monoclinic calcium vanadium oxide CaV₂O₅ [No. 11], Cd_V center, sublattice concentration 1/8; r2SCAN+rVV10; net spin moment of the cell 1 μB; largest spin moment on one atom 0.748 μB
Y4FeZn3 [P4/mmm], Ga substituting for Zn (14-fold site), 1 in 12; PBEsol (remark: doubtful); net spin moment of the cell 3.638 μB